intermetallic Gd$_{12}$Ru$_2$Cu$_3$Ag$_2$ (space group Imm2), temperature: 800; PET-OMat, by heating in classical dynamics; T$_s$ (first symmetry-changing transition of the MD-averaged structure, universal ML potential) 425 K